[PET-OMat-S (machine-learned potential)] SrCuGaN [P4/nmm], neutral N(Ga), 32 atoms per supercell, pure elements as reference: formation energy = 1.6 eV
[HSE06 hybrid DFT] Sr2Au4Al3Ge [P-4m2], Si(Ge), substitution level 1/4: N(E) within ~0.4 eV of EF = 0.346 states/eV per atom
[HSE06 hybrid DFT] Rb2MgCdF6 [Fm-3m], (110) surface, 11.9 Å film: computed E_gap = 5.0 eV
[DFT (PBEsol)] Ta2W4GaB7 [C2] (remark: doubtful: it relaxed to a cell whose proportions differ from the given one's by over 8%): volume = 10 A^3/atom
[HSE06 hybrid DFT] RaCd2P2 [P-3m1], (11-20) surface, 4.4 Å film: conduction band minimum below the vacuum level = 2.6 eV
[r2SCAN meta-GGA] ScTiSi [P4/nmm], Ta(Ti), substitution level 1/8: N(E) within ~0.4 eV of EF = 0.768 states/eV per atom
[HSE06 hybrid DFT] (001) YCu4P2 surface [P4_2/mnm], slab thickness = 3.7 Å: computed E_gap = 0.0 eV
[DFT-LDA] Y4Sc2O9 [C2/m], neutral Sc vacancy, 30-atom cell, from the pure elements (remark: doubtful: it includes the strain energy of another functional's geometry): formation energy = 11.1 eV
[MACE-MPA-0 (machine-learned potential)] Mn2Au3 [Fmmm], neutral V(Au) (10-fold site), Mn-rich case, periodic cell with 30 atoms: formation energy = 1.3 eV
[DFT (PBEsol)] CsRb3Pd2H8 [P-4]: formation enthalpy = -0.3 eV per atom
[SevenNet-0 (machine-learned potential)] La2Pd4Ge3As [P4mm], neutral V(Pd) (next to 2 As and 2 Ge), 30 atoms per supercell, pure elements as reference: formation energy = 1.0 eV
[r2SCAN+rVV10] WPt9Cu2 [P4/mmm]: N(E) within ~0.4 eV of EF = 0.860 states/eV per atom
[r2SCAN meta-GGA] FeCoPt4Ni4 [P4mm]: N(E) within ~0.2 eV of EF = 0.852 states/eV per atom, spin polarisation of the electronic states near the Fermi level = -61.29 %, highest spin moment of any atom = 3.163 μB
[DFT (PBEsol)] V4InAlC2 [P-6m2]: volume = 12 A^3/atom
[HSE06 hybrid DFT] V5RhPt4 [P4/mmm]: N(E) within ~0.2 eV of EF = 0.540 states/eV per atom
[r2SCAN meta-GGA] LaAuAs [P6_3/mmc], Sn(As), substitution level 1/8: N(E) within ~0.4 eV of EF = 0.629 states/eV per atom
[vdW-DF2] V7Ge [I4/mmm], (100) surface, 4.2 Å film: work function = 4.6 eV
[r2SCAN meta-GGA] Cs2CoS2F [P-3m1], neutral F(i), simulation box of 24 atoms (remark: doubtful: the result may have an error that comes from the set-up or the analysis): maximum host-atom displacement = 2.203 Å
[r2SCAN meta-GGA] (10-10) Mg3Y3RhPd2 surface [P-62m], slab thickness = 12.6 Å: surface energy γ = 1.2 J/m²
[r2SCAN meta-GGA] Sr4SiGe3 [Pmm2], Pb(Ge) (site 3 of 3), substitution level 1/12: unit-cell edge length a = 4.191 Å, cell parameter along the b axis = 4.853 Å, unit-cell parameter c = 11.41 Å, doped-site bond distance d_avg, averaged over the 2 nearest neighbours = 2.831 Å, volume change per atom = 1.741 %
[AM05] Cd2SiGeO6 [R3]: CBM effective mass = 0.22 m_e
[rVV10] ZrTeS4 [P2/m], sheet, 4 layers: conduction band minimum below the vacuum level = 5.1 eV
[DFT (PBEsol)] (110) MnRh5In4 surface [P4/mmm], slab thickness = 4.5 Å: surface energy γ = 1.5 J/m²
[r2SCAN+D3(BJ)-ATM] CdGePAs [C2], In(Ge), substitution level 1/10: computed maximum gap around the Fermi energy = 0.706 eV, computed highest occupied to lowest unoccupied eigenvalue gap = 0.000 eV